amorphous InGaZnO4, Zn atom (bonded to 3 O and 1 H; to 4 O without the defect; 1.65 Å from the defect) at an O vacancy holding one H (charge -1; as H on metal; the missing O was bonded to 3 In and 1 Zn; nearest metals Zn at 1.6 Å, In at 2.0 Å, In at 2.3 Å, In at 2.5 Å and Ga at 3.6 Å); r2SCAN (remark: not checked against measurements; a learned potential made the glass; metals trap two of the electrons, and in HSE06 such forms are almost never as stable as charge +1; without the cell's charged background, about 0.2 eV higher per unit of positive charge; with the core hole its sign may differ); initial-state ΔBE(Zn 1s) vs. the Zn mean in the defect-free film 0.47 eV; initial-state zinc 1s core-electron binding energy minus that of the same atom without the defect 0.43 eV
amorphous Si3N4 with 4.3 NH2 and 4.3 NH per 100 Å² of surface, RuO4 adsorbed on a full inhibitor layer of 2,2,6,6-tetramethyl-3,5-heptanedione (enol) (bound by Hthd + NH2* → C11H19O2* + NH3; 1.7 per nm²), cell footprint 1.16 nm², gas pressure set to 10 Pa; transition-state theory on r²SCAN+rVV10 (remark: not checked against measurements; its electronic state is in doubt; one patch of a glass that a learned potential made; the slab has a lower form; with estimated vibrations); log10(θ) at adsorption-desorption equilibrium for the intact molecule, 250 °C, reactions ignored -7.0
amorphous SiO2 with 1.4 free OH per nm², ligand transfer O* + SF4 → O-SF3* + F*, which hands F to a top Si atom (originally bonded to 4 O), 1.45 nm² cell; r²SCAN+rVV10 (remark: one patch of a glass that a learned potential made; other bonds change too; the site is in a strained three-membered ring; the surface is metastable, as it has a lower form); ZPE correction to the reaction energy (separated reactants → product) 0.06 eV
SiI4 on Ru(0001) with one hcp-hollow O per four surface Ru atoms in a (2×2) arrangement, coverage 0.99 per nm², reacted: split into SiI (on O and Ru) and 3 × I (on Ru), 3 I-Si bonds opened; r²SCAN+rVV10 (remark: not checked against measurements; other products may be lower); reactive chemisorption energy, gas-phase reference (negative = exothermic) -6.03 eV